| Formula | Space group | Case | Method | Remark | Weakest principal silicon-29 hyperfine coupling [MHz] | Intermediate-magnitude principal value of the ²⁹Si hyperfine tensor [MHz] | Largest-magnitude principal value of the ²⁹Si hyperfine tensor [MHz] |
|---|---|---|---|---|---|---|---|
| zinc-blende SiGe | - | interstitial vanadium atom, an ordered alloy, charge +2, spin 3/2, about Td symmetry, nucleus: Si with 4 Ge at 2.39 to 2.47 Å and 1 V at 2.51 Å, 2.51 Å from the atom with the most spin, mean of 4 alike | HSE | the isotropic part lacks core polarization | 16.2 | 16.2 | 16.6 |
| Si | - | Pt–Na complex (Pt_{Si}–Na_{i}), charge 0, spin 1/2, about C1 symmetry, nucleus: Si with 4 Si at 2.35 to 2.36 Å, 5.93 Å from the atom with the most spin | HSE | the ground state is unsure; the isotropic part lacks core polarization | -17.5 | -18.1 | -29.1 |
| beta-Si3N4 | P63/m | B–Ti complex (BSi–TiSi), charge 0, spin 1/2, about Cs symmetry, nucleus: Si with 4 N at 1.73 to 1.74 Å, 3.36 Å from the atom with the most spin, mean of 2 alike | HSE | the isotropic part lacks core polarization | 2.86 | 4.14 | 4.27 |
| 3C-SiC | - | substitutional Be impurity at the Si site (BeSi), 3C polytype, charge 0, spin 1, about C2v symmetry, nucleus: Si with 4 C at 1.87 to 1.90 Å, 1.87 Å from the atom with the most spin, mean of 4 alike | HSE | the isotropic part lacks core polarization | 11.3 | 12.6 | 13.3 |